Computed values

With PBEsol, we obtain for AlBP2 in P3m1, No. 156 an atomic volume of 15.8 Å3/atom. Calculations on GeSi5C2 in Amm2 (at 4.5 GPa) with GFN1-xTB (tight binding) (remark: without LO-TO splitting) yield a top zone-centre optical mode of 552 cm⁻¹. Calculations on Ca4Cu2SbAsBi2 in Cm, No. 8 with r²SCAN+SOC (remark: doubtful: it includes the strain energy of another functional's geometry) yield a formation energy of -0.77 eV per atom. With PBEsol, we obtain for Zr2Nb2CN in P2/m, No. 10 an electron-phonon resistivity at 300 K of 22.5 μΩ·cm. Calculations on BeZn2Ge3As6 in C2 with PBEsol yield a lowest zone-center optical phonon frequency (negative if imaginary) of 70.48 cm⁻¹. With revTPSS, we obtain for V2ZnN in P63/mmc, No. 194 (lattice fixed to that of Ti2ZnN) a calculated E_g of 0.00 eV. With PBEsol, we obtain for omega-Nb in P6/mmm, No. 191 (+3% uniaxial deformation along [1-100]) a lowest zone-center optical phonon frequency (negative if imaginary) of -169.4 cm⁻¹. With PBEsol, we obtain for Co2Si in Fm-3m (-1% biaxial strain in the (001) plane) a net magnetization of 0.17 μ_B/atom. With PBEsol, we obtain for CsZnI3 in Cmc21, No. 36 a bulk elastic modulus of 7 GPa. With r2SCAN, we obtain for Hf2GaN in R3m, No. 160 (under 5 GPa) a volume change of -2.780 %. Calculations on HfTaN2 in I41/amd, No. 141 with SevenNet-0 (machine-learned potential) yield an atomic volume of 11.3 Å3/atom. Calculations on Co2SiGe2 in P-3m1, No. 164 with r2SCAN yield a near-Fermi-level density of states (DOS, window half-width ≈ 0.2 eV) of 0.421 states/eV per atom. With r2SCAN, we obtain for Na2HfSeO6 in R-3, No. 148 a formation energy of -1.98 eV per atom. Calculations on Rb2Li2ThO4 in C2/m, No. 12 (+0.75% biaxial strain parallel to (010)) with r2SCAN yield a longest O bond length in the first coordination shell of 2.312 Å and a strain along the (010) plane normal of -0.216 %. With OFR2, we obtain for CaNiSn in P4/nmm, No. 129 an atomic volume of 21.9 Å3/atom. Calculations on TiRh4 in I4/m, No. 87 with PET-MAD-S 1.6 (machine-learned potential) yield a formation energy of -0.44 eV per atom.